Simulation summary

With HSE06 on r²SCAN geometries, we obtain for the 90° Shockley partial in BP (F-43m) (Burgers vector 1/6⟨112⟩, line along ⟨110⟩, glide plane (111), core structure: glide set, with the single-period reconstruction, dipole array with cores 16 Å apart) (remark: not checked against measurements; the cell has little or no gap, so it may not be converged; an electronic state is unsure) a total energy per unit length of dislocation line, E_core + E_el + E_SF, B/P core average of 1.208 eV/Å.